Calculated properties

NbW2Mo4 in Fmmm
functional: PET-OMat-S (machine-learned potential)
bulk elastic modulus: 250 GPa